Computed values

compound, space group, functional, result
Sr2TiTaO6, No. 2, r²SCAN+U, electron effective mass at 3° from [101] 0.49 m_e; electron effective mass at 3° from [10−1] 0.61 m_e; effective electron mass along b* 2.7 m_e
PbErInCl6, No. 163, r²SCAN+rVV10, mn* parallel to the (001) plane 1.1 m_e; effective mass of electrons along the crystallographic c axis 2.6 m_e
Am2(CN2)Cl2, No. 12, r2SCAN, effective electron mass m*e (∥ [101]) 0.84 m_e; effective electron mass in the b direction 0.86 m_e; electron effective mass at 17° from [10−1] 1.1 m_e
barium amide (Ba(NH2)2), No. 141, r2SCAN, mn* parallel to the (001) plane 0.51 m_e; effective mass of electrons along the crystallographic c axis 0.47 m_e
FrNi2Se3, No. 166, r²SCAN+rVV10, mn* parallel to the (001) plane 0.32 m_e; effective mass of electrons along the crystallographic c axis 1.1 m_e
C8H9N3O3, No. 4, r²SCAN+rVV10, conduction-band effective mass along a 5.5 m_e; effective electron mass in the b direction 14 m_e; me* (⊥ ab) 48 m_e
C20H18CdN2O10, No. 2, r²SCAN+rVV10, electron effective mass at 10° from [1−10] 2.2 m_e; electron effective mass at 7° from [11−1] 11 m_e; electron mass 21° off the c-axis 18 m_e
ordered AuBr0.75Cl0.25, No. 35, r²SCAN+rVV10, effective electron mass in the b direction 0.74 m_e; conduction-band effective mass along a 0.75 m_e; effective mass of electrons along the crystallographic c axis 0.89 m_e